Compound	Theory	Remark	Result
the reaction Al(CH3CH(CH2)CH3)F2* → Al(CH3CH(CH2)CH3)F* + F* on Al-terminated Al3Ti(110)	rev-vdW-DF2	-	d_TS(Al-F), breaking bond 3.10 Å; abs(ν_imag) at the TS, rigid slab 125 cm^-1; net Bader charge of the adsorbate at the transition state -1.46 e; change in forward activation energy on including zero-point energy -0.02 eV
*SiBr3Cl → *SiBr3 + *Cl on Mo3Si(110) (Si-terminated)	RPBE//rev-vdW-DF2	DFT didn't follow the whole path; the reactant is unbound in this method, so this means little	forward barrier E_a,fwd, referenced to the adsorbed reactant 0.30 eV